Computed values

| Crystal | System | Theory | Remark | Result |
|---|---|---|---|---|
| β-Si3N4(0001) with 6.0 NH2 and 6.0 NH per nm² | reaction N-AlEt2* + NH3 → N-AlEt(NH2)* + C2H6 (co-reactant's ligand exchange; following N-H* + AlEt3 → N-AlEt2* + C2H6; the grafted Al is bonded to one N and two NH2 of the surface), 1.50 nm² cell | transition-state theory on ωB97M-V//r²SCAN+rVV10 | r2SCAN+rVV10 missed its lab check on barriers; a higher saddle may lie on the way; a lower path may exist | log10 of the number of barrier crossings per second per free site from the gas at 1 Torr, 100 °C -17.3; log10 of the number of barrier crossings per second per free site from the gas at 1 Torr, 200 °C -13.1; log10 of the number of barrier crossings per second per free site from the gas at 1 Torr, 300 °C -10.4; log10 of the number of barrier crossings per second per free site from the gas at 1 Torr, 400 °C -8.5; log10(k/s⁻¹) from the adsorbed state at 100 °C -11.3; log10(k/s⁻¹) from the adsorbed state at 200 °C -6.4 |
| Ge(100)-2×1 with the dangling bond of every dimer atom saturated by one F | etch step (*Ge)2(*GeF)GeF + HF(g) → (*Ge)2GeF2 + *GeHF (HF breaking the Ge-Ge dimer bond), 1.28 nm² surface cell | transition-state theory on RPBE//r²SCAN+rVV10 | r2SCAN+rVV10 missed its lab check on barriers | decadic logarithm of the barrier-crossing frequency per vacant site in s⁻¹ from the gas at 1 Torr and 25 °C -15.2; decadic logarithm of the barrier-crossing frequency per vacant site in s⁻¹ from the gas at 1 Torr and 250 °C -7.3; decadic logarithm of the barrier-crossing frequency per vacant site in s⁻¹ from the gas at 1 Torr and 600 °C -2.9 |
| SiC (4H polytype, (0001) surface, each top Si singly H-terminated) | etch step (*C)3SiH + HF(g) → (*C)3SiF + H2(g) (HF replacing H), 0.98 nm² surface cell | transition-state theory on rev-vdW-DF2//r²SCAN+rVV10 | r2SCAN+rVV10 missed its lab check on barriers; on the hexagonally stacked one of this polytype's two terraces | decadic logarithm of the barrier-crossing frequency per vacant site in s⁻¹ from the gas at 1 Torr and 25 °C -18.3; decadic logarithm of the barrier-crossing frequency per vacant site in s⁻¹ from the gas at 1 Torr and 250 °C -9.0; decadic logarithm of the barrier-crossing frequency per vacant site in s⁻¹ from the gas at 1 Torr and 600 °C -4.0; log10(k/s⁻¹) for barrier crossing from the adsorbed state at 25 °C -11.3 |
| Si₀.₅Ge₀.₅(100)(2×1) with two Cl per dimer (one on each atom) | etch step (*Ge)(*Si)(*SiCl)GeCl + HCl(g) → (*Si)(*SiCl)GeCl2 + *GeH (HCl breaking the Ge-Ge back bond), at the Ge that starts bonded to Cl at 2.16, Si at 2.40, Si at 2.47 and Ge at 2.44 Å, whose 2.44 Å bond breaks, 1.22 nm² cell | transition-state theory on HSE06-D3(BJ)//r²SCAN+rVV10 | r2SCAN+rVV10 missed its lab check on barriers; a lower path may exist; one random arrangement of the alloy | decadic logarithm of the barrier-crossing frequency per vacant site in s⁻¹ from the gas at 1 Torr and 25 °C -27.8; decadic logarithm of the barrier-crossing frequency per vacant site in s⁻¹ from the gas at 1 Torr and 250 °C -14.7; decadic logarithm of the barrier-crossing frequency per vacant site in s⁻¹ from the gas at 1 Torr and 600 °C -7.6; log10(k/s⁻¹) for barrier crossing from the adsorbed state at 25 °C -21.5; log10(k/s⁻¹) for barrier crossing from the adsorbed state at 250 °C -7.5 |